formula & space group & system & functional & remark & formation energy [eV] \\
\hline
RhPoBr & - & neutral Br vacancy in a sheet, 36-atom cell, from the pure elements & r²SCAN & - & 2.7 \\
Cu11Sb3 & Pm, monoclinic & neutral vacancy on the Cu sublattice (site 4 of 11), copper-rich, 28 atoms/cell & r²SCAN & - & 0.3 \\
HfZr5C5 & P-1, triclinic & neutral vacancy on the C sublattice (site 2 of 3), 33-atom cell, μ_i = μ_i(pure element) & r²SCAN & - & 1.5 \\
HfTa2NbC4 & Pmm2, orthorhombic & neutral vacancy on the Nb sublattice, 32-atom cell, μ_i = μ_i(pure element) & SOGGA & doubtful: it includes the strain energy of another functional's geometry & 5.6 \\
CuMnTe2 & P-4m2, tetragonal & neutral Cu-on-Mn antisite defect, 32-atom cell, μ_i = μ_i(pure element) & LDA & doubtful: it includes the strain energy of another functional's geometry & 0.2 \\
Ba2Pt6GaGe & R-3m, rhombohedral & neutral interstitial Pt, 30-atom cell, μ_i = μ_i(pure element) & PBEsol & - & 1.0 \\
Sn3GeSi2 & Cm & neutral Ge-on-Sn antisite (next to 1 Ge and 3 Sn), 36-atom cell, from the pure elements & SG4 & doubtful: it includes the strain energy of another functional's geometry & 0.1 \\
Zr2MoRh & Fm-3m, cubic & neutral Zr-on-Rh antisite defect, 32-atom cell, μ_i = μ_i(pure element) & LAK & doubtful: it includes the strain energy of another functional's geometry & 2.5 \\
InGaAlAs3 & C2, monoclinic & neutral vacancy on the Al sublattice (site 2 of 2), 36-atom cell, μ_i = μ_i(pure element) & HSE06 & doubtful: it includes the strain energy of another functional's geometry & 4.6 \\
Co2AuS4 & I41/amd & neutral Co vacancy, 28-atom cell, from the pure elements & PBEsol & - & 3.2 \\
Pt2Ni2GeSi & P4mm, tetragonal & neutral Ni-on-Pt antisite defect (next to 1 Ge, 4 Ni, 4 Pt and 4 Si), 24-atom cell, μ_i = μ_i(pure element) & HSE06 & doubtful: it includes the strain energy of another functional's geometry & 0.8 \\
InBi4Se7 & P-3m1, trigonal & neutral vacancy on the Se sublattice (site 3 of 4), 36-atom cell, μ_i = μ_i(pure element) & vdW-DF3-opt2 & doubtful: it includes the strain energy of another functional's geometry & 1.6 \\
Pt5NiAl9 & P3m1, trigonal & neutral vacancy on the Al sublattice (site 8 of 9), 45-atom cell, μ_i = μ_i(pure element) & optB86b-vdW & doubtful: it includes the strain energy of another functional's geometry & 2.7 \\
TiSiC2 & P-4m2, tetragonal & neutral H interstitial, 32-atom cell, μ_i = μ_i(pure element) & r²SCAN & - & 0.8 \\
Y2CI2 & P-3m1 & neutral I vacancy, 45-atom cell, from the pure elements & rVV10 & - & 2.7 \\
CaZnTeO5 & C2/c, monoclinic & neutral vacancy on the Zn sublattice, 32-atom cell, μ_i = μ_i(pure element) & PBEsol & - & 6.2 \\